When Pt4S6TeSe (Cm) is calculated with r²SCAN+D3(BJ), the mixing enthalpy with respect to Pm Pt$_2$S$_3$Se and Pm Pt$_2$S$_3$Te is 1.124 meV per atom.